Formula, Space group, Case, Functional, Remark, Mean phonon thermal conductivity at 600 K from Boltzmann transport with the HSE06 hybrid functional [W m-1 K-1], Smallest principal value of the HSE06 BTE lattice thermal conductivity tensor at 600 K [W m-1 K-1], Ratio of largest to smallest principal lattice thermal conductivity at 600 K from the phonon Boltzmann equation at the HSE06 level
YCrO3, Pnma, temperature: 600, Boltzmann equation in the hybrid HSE06, without scattering by spins, 4.59, 4.52, 1.03